Simulation summary

Task: estimate the r2SCAN result for an In atom (bonded to 6 O; to 7 O without the defect; 2.64 Å from the defect) at an O vacancy (charge 0; the missing O was bonded to 3 In and 1 Ga; nearest metals Ga at 1.6 Å, In at 2.0 Å, In at 2.6 Å, In at 2.6 Å and In at 3.6 Å) in In-Ga-Zn oxide (amorphous, 3:2:1 metal atomic ratio) (remark: such values missed their lab check, which had only other elements; a learned potential made the glass).
Answer: QCC C_Q for In-115 -270 MHz and EFG asymmetry parameter η 0.66

Q: What does HSE06 on r2SCAN geometries give for an In atom (bonded to 6 O; 3.52 Å from the defect) at interstitial H (charge -1; as H on metal; nearest metals Zn at 1.7 Å, Zn at 1.7 Å, Zn at 2.1 Å, In at 3.4 Å and Zn at 3.5 Å) in amorphous In-Zn oxide (In:Zn = 1:1) (remark: such values missed their lab check, which had only other elements; a learned potential made the glass; usually not the lowest form at this charge; includes a lasting rearrangement of the glass)?
A: The QCC C_Q for In-115 is 257 MHz.

Q: What does LAK on r2SCAN geometries give for an In atom (bonded to 5 O; 3.62 Å from the defect) at an O vacancy holding one H (charge +1; as H on metal; the missing O was bonded to 1 In, 1 Ga and 1 Zn; nearest metals Ga at 1.7 Å, Zn at 1.8 Å, In at 2.3 Å, Zn at 3.4 Å and In at 3.5 Å) in amorphous In-Ga-Zn oxide (In:Ga:Zn = 5:1:3) (remark: such values missed their lab check, which had only other elements; a learned potential made the glass; the sign means little, as η is near 1)?
A: The QCC C_Q for In-115 is -322 MHz.

Task: estimate the r2SCAN result for an In atom (bonded to 6 O at 2.09 to 2.47 Å) in amorphous ternary oxide containing indium and gallium in a mole ratio of 1 to 1 (defect-free, melt-quenched sample 8) (remark: such values missed their lab check, which had only other elements; a learned potential made the glass).
Answer: QCC C_Q for In-115 306 MHz and EFG asymmetry parameter η 0.23

Task: estimate the LAK on r2SCAN geometries result for an In atom (bonded to 5 O and 1 H; to 5 O without the defect; 2.38 Å from the defect) at two interstitial H from a split H2 (charge 0; as one H on metal and a hydroxyl; the metals nearest to either H are In at 1.9 Å, In at 2.4 Å, Ga at 2.4 Å, In at 2.5 Å and In at 2.9 Å) in amorphous ternary oxide containing indium and gallium in a mole ratio of 3 to 1 (remark: such values missed their lab check, which had only other elements; a learned potential made the glass).
Answer: QCC C_Q for In-115 247 MHz

Task: estimate the r2SCAN result for an In atom (bonded to 5 O at 2.02 to 2.55 Å) in amorphous In-Ga-Zn oxide (In:Ga:Zn = 5:1:6) (defect-free, quenched sample 6) (remark: such values missed their lab check, which had only other elements; a learned potential made the glass).
Answer: QCC C_Q for In-115 -415 MHz and EFG asymmetry parameter η 0.23

Task: estimate the r2SCAN result for an In atom (bonded to 5 O; 3.56 Å from the defect) at an O vacancy holding one H (charge -1; as H on metal; the missing O was bonded to 1 Ga and 3 Zn; nearest metals Zn at 1.7 Å, Ga at 2.1 Å, Zn at 2.5 Å, Zn at 2.8 Å and In at 2.8 Å) in In-Ga-Zn oxide (amorphous, 2:1:2 metal atomic ratio) (remark: such values missed their lab check, which had only other elements; a learned potential made the glass; it may ionize in a larger cell; metals trap two of the electrons, and in HSE06 such forms are almost never as stable as charge +1; the sign means little, as η is near 1).
Answer: QCC C_Q for In-115 -94 MHz and EFG asymmetry parameter η 0.94

Q: What does HSE06 on r2SCAN geometries give for an In atom (bonded to 6 O; 3.32 Å from the defect) at interstitial H (charge +1; as a hydroxyl; nearest metals In at 2.6 Å, Ga at 2.7 Å, In at 2.7 Å, In at 3.3 Å and In at 3.4 Å) in In-Ga-Zn oxide (amorphous, 10:1:1 metal atomic ratio) (remark: such values missed their lab check, which had only other elements; a learned potential made the glass; includes a lasting rearrangement of the glass; the sign means little, as η is near 1)?
A: The QCC C_Q for In-115 is -217 MHz.